First-principles data

MACE-MPA-0 (machine-learned potential) run on HfPS [P4/nmm] finished: lowest ω_opt(Γ) (< 0 if imaginary) = 49.53 cm-1